First-principles data

Within rigid-ion Morse (force field), Sr2ZrSnO6 (P4/m) is found to have a mean atomic volume of 13.8 Å³/atom. CoFe (Cmmm) was studied in PBEsol, where its crystallographic density D_x equals 8.710 g/cm^3, its average nearest-neighbor distance ⟨d_NN⟩ equals 2.413 Å, its a-axis length equals 2.782 Å, its b-axis length equals 3.989 Å, its c-axis lattice parameter equals 3.944 Å and its shortest Co–X distance (X any atom) equals 2.413 Å. In experiments on CoFe (wairauite, Pm-3m), the density is 8.2 g/cm³. FeCo2NiB2 (Cm) was studied in PET-OMat-S (machine-learned potential), where its ΔE_f equals -0.26 eV atom⁻¹. antifluorite dimagnesium plumbide was studied in HSE06+D3(BJ), where its calculated energy gap equals 0.23 eV. LiCuGa2Se4 (I-4) was studied in r²SCAN, where its m_h* (harmonic average over directions) equals 0.469 m0. Within vdW-DF-cx, a sheet of BiSbTe3 (remark: without LO-TO splitting) is found to have a highest Γ-point phonon frequency of 171 1/cm. BaSrTi2O6 (BST 50/50) (P4/mmm) (+3% shear strain between [110] and [001]) was studied in SevenNet-0 (machine-learned potential), where its strain energy E_s equals 2.048 meV per atom and its shear stress τ equals 2.686 GPa. Cd4Se3Te (P3m1) (+3% uniaxial strain along [0001]) was studied in LDA, where its strain energy E_s equals 5.048 meV per atom and its tension-positive uniaxial stress equals 1.912 GPa. Within PBE, TaWCo6 (P-6m2) is found to have a ΔE_f of -0.16 eV atom⁻¹. BiSc3Se2Te4 (R3m) was studied in PBE+D3(BJ), where its crystallographic density D_x equals 5.999 g/cm^3, its average nearest-neighbor distance ⟨d_NN⟩ equals 2.838 Å, its a-axis length equals 4.055 Å, its c-axis lattice parameter equals 59.01 Å and its average nearest-neighbor distance at the 6-coordinate Sc site equals 2.861 Å. SrAl2HfO6 (Imm2) was studied in HSE06@PBE, where its calculated energy gap equals 5.94 eV. beta-trigermanium tetranitride (-1% biaxial strain in the (0001) plane) was studied in PBE (remark: doubtful), where its m_h* (harmonic average over directions) equals 1.763 m0 and its strain energy E_s equals 3.113 meV per atom.